| compound | space group | case | theory | result |
|---|---|---|---|---|
| ScMoN2 | R-3m | - | r2SCAN+rVV10 | density of states within about 0.2 eV of the Fermi level 0.354 states/eV per atom; mean Fermi velocity 5.395 10⁵ m/s |
| Nb3Se2 | I4/mmm | biaxially strained by +3% in the (001) plane | r2SCAN+D3(BJ) | lattice constant a 3.495 Å; lattice constant c 16.41 Å; density 7.236 g/cm³; mean distance to the nearest neighbour 2.726 Å; shortest distance from Se to its first shell of neighbours 2.725 Å; longest distance from Se to its first shell of neighbours 2.728 Å |
| V2Co3Pt | C2 | - | PET-OMat-S (machine-learned potential) | volume 12 Å³/atom |
| ZrPd2Ga | P63/mmc | - | PET-MAD-S 1.6 (machine-learned potential) | shear modulus (Hill average) 51.08 GPa; Young's modulus (Hill average) 137.7 GPa; elastic constant C11 230.6 GPa; elastic constant C12 132.6 GPa; elastic constant C13 93.50 GPa; elastic constant C33 254.4 GPa |